First-principles data

compound & symmetry & system & functional & remark & thermopower at 900 K for a doping level of 1e+18 cm⁻³ [μV/K] & thermopower at 900 K for a doping level of 1e+19 cm⁻³ [μV/K] & thermopower at 900 K for a doping level of 1e+20 cm⁻³ [μV/K] & thermopower at 900 K for a doping level of 1e+21 cm⁻³ [μV/K] \\
\hline
Na$_{4}$OBr$_{2}$ & I4/mmm, No. 139 & hole-type charge carriers & HSE06 with spin–orbit coupling & The holes are so heavy that they may hop rather than move in bands, which the calculation assumes & 867 & 668 & 470 & 271 \\